Calculated properties

Within PBEsol0, B1 INa is found to have a theoretical band-gap energy of 5.1 eV. In the lab, it shows a band gap of 5.8 eV.
Within GGA-PBEsol, rhombohedral Ge5Si9 [R3m] (+1% biaxial strain in the (10-10) plane, other dimensions held) is found to have a theoretical band-gap energy of 0.2 eV.
orthorhombic PbZrO3 (lead zirconium oxide) [Amm2] was studied in HSE06@PBE, where its theoretical band-gap energy equals 3.7 eV.
antiperovskite Cu3NPd (+1.5% biaxial strain in the (110) plane) was studied in GGA-PBEsol, where its theoretical band-gap energy equals 0.0 eV.
tetragonal BaYAs (barium yttrium arsenide) [I4/mmm] was studied in HSE06, where its theoretical band-gap energy equals 0.0 eV.
trigonal CrMoN2 (chromium molybdenum nitride) [P-3m1] (-1.2% biaxial strain in the (0001) plane) was studied in WC (remark: doubtful), where its theoretical band-gap energy equals 0.0 eV.
Within HSE06, trigonal ScCu2InO4 (scandium copper indium oxide) [P312] is found to have a theoretical band-gap energy of 2.6 eV.
tetragonal ClOPr [P4/nmm] (+1.5% biaxial strain in the (001) plane) was studied in LDA, where its theoretical band-gap energy equals 0.0 eV.